When AuCd-type MoPt is calculated with DFT-r2SCAN, the u_rms(Mo) along a at 298 K is 0.053 Å, the u_rms(Mo) along b at 298 K is 0.054 Å, the rms thermal displacement of Mo atoms parallel to c at 298 K is 0.050 Å, the u_rms(Pt) along a at 298 K is 0.053 Å, the u_rms(Pt) along b at 298 K is 0.050 Å and the rms thermal displacement of Pt atoms parallel to c at 298 K is 0.054 Å.